First-principles data

Q: What does r²SCAN+U give for monoclinic Cu6 Mn9 O20 (C2/m)?
A: The net spin moment is 0.8 μ_B/atom.

Q: What does Boltzmann equation in r²SCAN give for spinel cadmium aluminum sulfide (Fd3̄m)?
A: The fractional contribution of intermode tunnelling to κph at room temperature from the phonon Boltzmann equation in r2SCAN is 7.00 %, the ratio of largest to smallest principal lattice thermal conductivity at room temperature from the phonon Boltzmann equation at the r²SCAN level is 1.00, the lowest directional κL at room temperature (r2SCAN, phonon BTE) is 7.29 W/(m K), the ⟨Γ/ω⟩ (phonon BTE, r2SCAN, 300 K) is 1.80 %, the average lattice thermal conductivity at room temperature from the Boltzmann transport equation with r2SCAN is 7.29 W/(m K) and the direction-averaged κL (r2SCAN, 300 K, 20 nm grains) is 2.75 W/(m K).

Task: estimate the r²SCANh result for rhombohedral Mg3 Mo1 O6 (R3).
Answer: calculated E_gap 3.7 eV

Q: What does r²SCAN+rVV10 give for rhombohedral Cd1 Cl1 F1 (R3̄m)?
A: The energy of the next band above the CBM at the same k-point, relative to the CBM is 2.35 eV, the minimum splitting between the top two valence bands near the VBM is 0.00 eV, the smallest principal effective mass of holes is 2.21 m_0, the largest principal effective mass of holes is 18.62 m_0, the energy separation between the VBM and the opposite-spin valence band edge is 0.00 eV and the splitting between the top two valence bands at the VBM is 0.00 eV.

Task: estimate the r²SCAN, for the best-conducting or the mean polarisation result for tetragonal Co4 Ga3 V1 (I4/mmm) (remark: above a zero of ε1 at 0.82 eV that is too damped to count).
Answer: energy ħω_pl of the lowest plasma resonance (highest-conductivity or mean polarisation) 17.77 eV

Task: estimate the r²SCAN+rVV10 result for monoclinic Hg1 Mg2 Te3 (Cc).
Answer: Debye average elastic wave velocity (vm) 1.77 km s⁻¹, maximum sound velocity over all directions 3.55 km s⁻¹, slowest speed of sound in any crystal direction 1.21 km s⁻¹, polycrystalline acoustic impedance 17.2 MRayl and amorphous limit of the lattice thermal conductivity at room temperature from the Cahill model 0.34 W/(m K)

Q: What does r²SCAN give for the (101) surface of Rb3PtO4 (I4/mmm)?
A: The specific surface energy is 0.4 J/m^2.

Task: estimate the r²SCAN result for cubic Al2 N1 Sc6 (Fm3̄m) (remark: the magnetic order is undecided).
Answer: net spin moment 0.1 μ_B/atom

Task: estimate the strained cells' levels (r²SCAN, without spin-orbit coupling) result for monoclinic Ru2 S3 Se1 (P2₁).
Answer: electron deformation potential 0.6 eV

Task: estimate the r²SCAN+U result for monoclinic Ba2 Gd1 Mo1 O6 (C2/m).
Answer: density ρ 6.83 g/cm3 and energy above the convex hull of competing phases -18 meV per atom

Q: What does AMSET without the carriers' screening of phonons (r²SCAN's bands fitted to HSE06's, with spin-orbit coupling) give for hexagonal Ga4 Se3 Te1 (P6₃mc)?
A: The Fröhlich scattering fraction for electrons in the impurity-free crystal at room temperature is 94 %, the n-type power factor anisotropy at room temperature (AMSET, best-axis peak over worst-axis value at the same doping) is 1.9, the (S²σ)_max along the best-performing axis (n-type, T = 300 K, AMSET) is 8.4 μW/(cm K²), the electrical conductivity at an electron concentration of 10¹⁹ cm⁻³ and 300 K (AMSET) is 381 S/cm and the μn from AMSET at room temperature and 10¹⁹ electrons/cm³ is 238 cm²/Vs.

Q: What does PBEsol give for cubic Fe2 Ir1 Si1 (F4̄3m)?
A: The average transport spin polarization P (phonon scattering only) is 45 %, the largest phonon-limited transport spin polarisation along any direction is 45 %, the magnitude of the mean spin polarization P of the phonon-limited conductivity is 45 % and the smallest principal value of the phonon-limited resistivity tensor at room temperature is 14.35 μΩ·cm.

Q: What does Boltzmann equation in r²SCAN give for rocksalt strontium monoxide?
A: The fractional contribution of intermode tunnelling to κph at room temperature from the phonon Boltzmann equation in r2SCAN is 0.83 %, the ratio of largest to smallest principal lattice thermal conductivity at room temperature from the phonon Boltzmann equation at the r²SCAN level is 1.00, the lowest directional κL at room temperature (r2SCAN, phonon BTE) is 13.44 W/(m K), the ⟨Γ/ω⟩ (phonon BTE, r2SCAN, 300 K) is 2.86 %, the average lattice thermal conductivity at room temperature from the Boltzmann transport equation with r2SCAN is 13.44 W/(m K) and the direction-averaged κL (r2SCAN, 300 K, 20 nm grains) is 4.18 W/(m K).
Measurements on it find a thermal conductivity of 11 W/(m K) (rocksalt, 270 K).

Q: What does strained cells' levels (r²SCAN, without spin-orbit coupling) give for AgAlTe2 (I-42d) (temperature: 600, bands: hse06, carriers: electrons, doping: 19)?
A: The electron deformation potential is 6.3 eV.

Q: What does r²SCAN+rVV10 give for orthorhombic O3 Sn2 Sr1 (Pcca)?
A: The density ρ is 4.59 g/cm3, the energy above the convex hull of competing phases is 133 meV per atom and the cohesive energy per atom is 4.87 eV/atom.

Task: estimate the r²SCAN+rVV10 result for thortveitite-type Sc2Ge2O7 (C2/m).
Answer: B0 156 GPa